{"compound": "Mn(OH)F", "space_group": "R3m", "method": "r2SCAN+U+rVV10", "effective hole mass parallel to the ab plane [m_0]": 11, "hole effective mass along c [m_0]": 26}
{"compound": "RbAgNpBr₆", "space_group": "P-31c", "method": "r2SCAN+rVV10 shifted to the HSE06 gap", "calculated absorption onset energy minus bandgap [eV]": 0.07, "photon energy hν at the 10 per micron onset of direct absorption [eV]": 3.63, "α_direct at λ = 589 nm [per μm]": 0.00, "ideal solar conversion efficiency of a 0.5 micron thick PV cell without phonon-assisted absorption [%]": 10.1}
{"compound": "ScNb₂Ru₅B₂", "space_group": "Cmmm", "method": "DFT (r2SCAN)", "Vzz at the Sc nucleus [×10²¹ V/m²]": -1.74, "EFG asymmetry parameter η at the Sc site": 0.80, "magnitude of the Sc quadrupole coupling constant [MHz]": 9.27, "highest NQR transition frequency for Sc [MHz]": 1.85}
{"compound": "K2Mg(NH2)4", "space_group": "P21/c", "method": "r2SCAN shifted to the HSE06 gap", "na(589 nm)": 1.58, "index of refraction for b-polarized light (589 nm)": 1.62, "index of refraction at 589 nm for light polarized perpendicular to the ab-plane": 1.63}
{"compound": "CrNi₁₅Ge₄", "space_group": "P4/mmm", "method": "DFT (r2SCAN)", "local magnetic moment on Cr [Bohr magnetons]": 2.27}
{"compound": "Sr₄Te₂SeS", "space_group": "P2/m", "method": "r2SCAN+rVV10 shifted to the HSE06 gap", "long-wavelength limit of the optical refractive index n∞": 2.25, "high-frequency dielectric constant ε∞": 5.08, "refractive index at 589 nm": 2.40, "long-wavelength birefringence": 0.007, "birefringence value (Δn) at λ = 589 nm": 0.001, "photon energy hν at the 1 per micron onset of direct absorption [eV]": 3.11}
{"compound": "LaAg5Te4", "space_group": "Immm", "method": "r2SCAN+rVV10", "VBM-referenced center of mass of the occupied Te 5s partial DOS [eV]": -11.59, "electron occupation of the 5p subshell per tellurium atom": 4.7, "VBM-referenced center of mass of the occupied Te 5p partial DOS [eV]": -3.03}
{"compound": "SrAl₅", "space_group": "P6/mmm", "method": "DFT (r2SCAN)", "Vzz at the Sr nucleus [×10²¹ V/m²]": 2.34, "EFG asymmetry parameter η at the Sr site": 0.00, "magnitude of the Sr quadrupole coupling constant [MHz]": 17.3, "highest NQR transition frequency for Sr [MHz]": 2.88}
{"compound": "La₂RhIn₃", "space_group": "Pmm2", "method": "DFT (r2SCAN)", "imaginary part of the interband dielectric function at 3 eV": 13, "imaginary part of the interband dielectric function at 5 eV": 6.9}
{"compound": "La₅SnTe₄", "space_group": "I4/m", "method": "r2SCAN+rVV10", "bulk modulus K [GPa]": 58}
{"compound": "CaY₄Sb₅", "space_group": "Immm", "method": "r2SCAN+rVV10", "minimum Y–Sb interatomic distance [Å]": 3.06, "minimum Ca–Sb interatomic distance [Å]": 3.10}
{"compound": "ScIrSn₂", "space_group": "Cmcm", "system": "119Sn Mössbauer spectrum", "method": "DFT (r2SCAN)", "tin isomer shift referenced to SnO₂ or CaSnO₃ [mm/s]": 1.57, "quadrupolar splitting for Sn [mm/s]": -0.97, "Vzz at the Sn nucleus [×10²¹ V/m²]": 11.6, "EFG asymmetry parameter η at the Sn site": 0.23}